Computed values

* Co5Cu2 (space group C2/m, #12): PBEsol volume 11 Å³ per atom
* BaLa2Co (space group R-3m, #166): HSE06 density of states within about 0.2 eV of the Fermi level 0.770 states/eV per atom, mean Fermi velocity 3.627 10⁵ m/s, shear modulus (Hill average) 7.11 GPa, Young's modulus (Hill average) 19.15 GPa, elastic constant C11 43.48 GPa, elastic constant C12 18.54 GPa